Simulation summary

Crystal, Case, Method, Remark, 0 K thermochemical limit for the reaction [eV]
the gas-phase dissociative electron attachment e⁻ + SiPhCl2 → SiCl2 + Ph⁻, -, B2GP-PLYP-D3(BJ)//ωB97X-D3(BJ), not checked against measurements, 1.52
gas-phase ion-pair formation e⁻ + BMe3(NCMe) → BMe2(NCMe)⁺ + CH3⁻ + e⁻, NCMe: acetonitrile, r2SCAN-D4//ωB97X-D3(BJ), not checked against measurements, 8.27
dipolar dissociation (DD) channel e⁻ + NH2OH → H⁻ + [H2NO]⁺ + e⁻ (gas phase), parent molecule: hydroxylamine, CCSD(T)//ωB97X-D3(BJ), not checked against measurements, 11.58
the gas-phase dissociative electron attachment e⁻ + BiPh2 → BiPh⁻ + Ph, -, B2GP-PLYP-D3(BJ)//ωB97X-D3(BJ), not checked against measurements, 1.03
gas-phase EI fragmentation NbF2Cl2 + e⁻ → [NbF2Cl]⁺ + Cl + 2e⁻, -, PBE0-D3(BJ)//ωB97X-D3(BJ), not checked against measurements, 12.43
gas-phase dissociative ionization e⁻ + Ru(acac) → Ru⁺ + acac + 2 e⁻, acac: acetylacetonato, B2GP-PLYP-D3(BJ)//ωB97X-D3(BJ), not checked against measurements; a ground state's spin is unsure; an atom's spin-orbit lowering may be too small, 10.53
dipolar dissociation (DD) channel e⁻ + NHCl → Cl⁻ + [NH]⁺ + e⁻ (gas phase), -, B2GP-PLYP-D3(BJ)//ωB97X-D3(BJ), not checked against measurements; a ground state's spin is unsure, 12.53
dissociative attachment process e + WF4(NH2) → F + WF3(NH2)⁻ in the gas phase, -, PBE0-D3(BJ)//ωB97X-D3(BJ), not checked against measurements, 3.99
electron-induced dipolar dissociation (DD) of an isolated CN molecule into N⁺ and C⁻, parent molecule: cyano radical, CCSD(T)//ωB97X-D3(BJ), not checked against measurements, 20.80
gas-phase EI fragmentation HfF(OH)2 + e⁻ → [Hf(OH)2]⁺ + F + 2e⁻, -, B2GP-PLYP-D3(BJ)//ωB97X-D3(BJ), not checked against measurements, 13.21
dipolar dissociation (DD) channel e⁻ + V(O)H → O⁻ + [VH]⁺ + e⁻ (gas phase), -, r2SCAN-D4//ωB97X-D3(BJ), not checked against measurements, 12.22
reaction TaO2(g) + e⁻ → TaO(g) + O⁻(g), -, B2GP-PLYP-D3(BJ)//ωB97X-D3(BJ), not checked against measurements, 5.48